First-principles data

* 4H-SiC (P6_3mc), pair made of a C-on-Si antisite and a Ti-for-Si substitution, 4H polytype, charge -1, spin 1/2, on the quasi-cubic site of Si and the quasi-cubic site of Si, about C1 symmetry, nucleus: Si with 4 C at 1.84 to 1.90 Å, 3.17 Å from the atom with the most spin: HSE06 (remark: the isotropic part lacks core polarization) isotropic hyperfine interaction with the ²⁹Si nucleus -30.5 MHz, silicon-29 dipolar hyperfine coupling constant (A∥ − A_iso)/2 -1.35 MHz
* Si, pair made of an Au substitutional and a Te substitutional, charge 0, spin 1/2, about Cs symmetry, nucleus: Si with 4 Si at 2.36 to 2.37 Å, 5.9 Å from the atom with the most spin, mean of 2 alike: PBEsol on HSE06 geometries (remark: the isotropic part lacks core polarization) isotropic hyperfine interaction with the ²⁹Si nucleus -29.4 MHz, silicon-29 dipolar hyperfine coupling constant (A∥ − A_iso)/2 -4.00 MHz